{"compound": "Cu3Au-type PdCu₃", "system": "point defect As_Cu, 8.33% As doping", "method": "DFT (LDA)", "density of states within about 0.4 eV of the Fermi energy [states/eV per atom]": 0.274}
{"compound": "La₃Rh₉B₂Sb", "space_group": "P-3m1", "system": "point defect Cl_B, site fraction 1/4", "method": "AM05", "density of states within about 0.4 eV of the Fermi energy [states/eV per atom]": 0.673}
{"compound": "LaCu₂Si₂", "space_group": "Fmmm", "method": "LAK", "density of states within about 0.4 eV of the Fermi energy [states/eV per atom]": 0.261}
{"compound": "HfFe2Al", "space_group": "Immm", "method": "HSEsol", "remark": "doubtful: the run may have ended in a false, metastable or unconverged electronic or spin state", "density of states within about 0.4 eV of the Fermi energy [states/eV per atom]": 0.168, "spin polarization near E_F [%]": -80.00, "maximum local spin moment [μ_B]": 0.751}
{"compound": "ScTe", "space_group": "P6₃/mmc", "method": "optB88-vdW", "density of states within about 0.4 eV of the Fermi energy [states/eV per atom]": 0.723}
{"compound": "MoPtNi₂", "space_group": "Pnma", "system": "point defect Al_Pt, site fraction 1/8", "method": "N12", "density of states within about 0.4 eV of the Fermi energy [states/eV per atom]": 0.827}
{"compound": "Hf₂Ta₂C₃N", "space_group": "Pmmm", "system": "point defect N_C (q = 0) (next to 2 Hf and 4 Ta), periodic cell with 32 atoms", "method": "DFT (r2SCAN)", "density of states within about 0.4 eV of the Fermi energy [states/eV per atom]": 0.241}
{"compound": "SrGa6", "space_group": "P4/mmm", "method": "r2SCAN+SOC", "density of states within about 0.4 eV of the Fermi energy [states/eV per atom]": 0.278}
{"compound": "V₃P", "space_group": "Pm-3n", "system": "point defect As_P, site fraction 1/8", "method": "GAM", "density of states within about 0.4 eV of the Fermi energy [states/eV per atom]": 0.785}
{"compound": "ScCuIn", "space_group": "P6₃/mmc", "system": "point defect Hf_Sc, site fraction 1/12", "method": "r2SCAN+SOC", "density of states within about 0.4 eV of the Fermi energy [states/eV per atom]": 0.627}
{"compound": "LaZn₃Si", "space_group": "I4mm", "method": "hybrid DFT (HSE06)", "density of states within about 0.4 eV of the Fermi energy [states/eV per atom]": 0.236}
{"compound": "Ir₅Sn₇", "space_group": "I4mm", "system": "point defect In_Sn (site 1 of 3), site fraction 1/21", "method": "DFT (r2SCAN)", "density of states within about 0.4 eV of the Fermi energy [states/eV per atom]": 0.365}
{"compound": "MnFe₅PdNi₃", "space_group": "P4mm", "system": "point defect Mo_Fe (site 2 of 5), 10% Mo doping", "method": "DFT (PBEsol)", "remark": "doubtful", "density of states within about 0.4 eV of the Fermi energy [states/eV per atom]": 0.959, "spin polarization near E_F [%]": -16.81, "cell spin magnetic moment [μ_B]": 19.89, "maximum local spin moment [μ_B]": 2.725}
{"compound": "B2 PdCu", "space_group": "Pm-3m", "system": "Pt substituting for Cu, 1 in 16", "method": "HSE12", "remark": "doubtful", "density of states within about 0.4 eV of the Fermi energy [states/eV per atom]": 0.387}
{"compound": "La₄AgZn₃", "space_group": "P4/mmm", "system": "point defect Y_La (next to 4 Ag, 6 La and 4 Zn), site fraction 1/16", "method": "DFT (PBEsol)", "density of states within about 0.4 eV of the Fermi energy [states/eV per atom]": 0.954}
{"compound": "Ba₂YHfO₆", "space_group": "Fm-3m", "method": "r2SCAN+rVV10", "density of states within about 0.4 eV of the Fermi energy [states/eV per atom]": 0.807}